{"compound": "Sr2ZnPAs", "space_group": "Cmc21", "system": "(110) surface plane, 16.3 Å film", "method": "optB86b-vdW", "E_vac − E_VBM [eV]": 2.96}
{"compound": "Cs2SnCl2At2", "space_group": "I4/mmm", "system": "(100) surface plane, 11.1 Å film", "method": "TM", "E_vac − E_VBM [eV]": 4.87}
{"compound": "CsPdTe", "space_group": "C2/m", "system": "(010) surface plane, 4.6 Å film", "method": "LDA", "E_vac − E_VBM [eV]": 3.34}
{"compound": "Ga3NP2", "space_group": "I-4m2", "system": "(100) surface plane, 7.3 Å film", "method": "HSE", "E_vac − E_VBM [eV]": 5.49}
{"compound": "CuC2NH2Br", "system": "2D form", "method": "HISS", "E_vac − E_VBM [eV]": 5.62}
{"compound": "ordered Hf0.5Zr0.5S3", "system": "2D form", "method": "SCAN", "remark": "doubtful", "E_vac − E_VBM [eV]": 6.30}
{"compound": "ordered AlP0.75As0.25", "space_group": "P3m1", "system": "(11-20) surface plane, 5.8 Å film", "method": "r²SCAN", "E_vac − E_VBM [eV]": 5.91}
{"compound": "Ca3SiO4Br2", "space_group": "P-1", "system": "(010) surface plane, 14.6 Å film", "method": "GAM", "E_vac − E_VBM [eV]": 5.81}
{"compound": "ordered W0.5Mo0.5S2", "space_group": "Pc", "system": "2D form, 2 layers", "method": "HSE06+D3", "E_vac − E_VBM [eV]": 5.88}
{"compound": "RbClF", "space_group": "I4/mmm", "system": "(110) surface plane, 8.4 Å film", "method": "r²SCAN", "E_vac − E_VBM [eV]": 6.47}
{"compound": "LaTlI", "system": "2D form", "method": "r²SCAN+D3(BJ)-ATM", "E_vac − E_VBM [eV]": 4.13}
{"compound": "SnZrBr6", "space_group": "C2/m", "system": "2D form, 2 layers", "method": "r²SCAN+D3(BJ)", "E_vac − E_VBM [eV]": 6.42}